Within DD-PBE0 on HSE06 geometries, a vacancy of C next to a vacancy of C in C (Fd-3m) (charge -1, spin 1/2, about Cs symmetry, nucleus: C with 4 C at 1.54 to 1.55 Å, 5.3 Å from the atom with the most spin, mean of 2 alike) (remark: may be spin-contaminated) is found to have an isotropic ¹³C hyperfine coupling constant of -25.0 MHz, a ¹³C anisotropic hyperfine parameter b (A∥ = a + 2b) of -3.61 MHz and a N↑ − N↓ in the atom's Voronoi cell of -0.028 electrons.

Sc on Si's site next to Si on C's site in 4H-SiC (P63mc) (4H polytype, charge 0, spin 1/2, on the quasi-cubic site of C and the quasi-cubic site of Si, about C3v symmetry, nucleus: C with 4 Si at 1.96 to 1.99 Å and 1 Sc at 2.28 Å, 4.81 Å from the atom with the most spin) was studied in PBEsol on HSE06 geometries, where its isotropic ¹³C hyperfine coupling constant equals -0.46 MHz, its ¹³C anisotropic hyperfine parameter b (A∥ = a + 2b) equals 1.79 MHz and its N↑ − N↓ in the atom's Voronoi cell equals 0.014 electrons.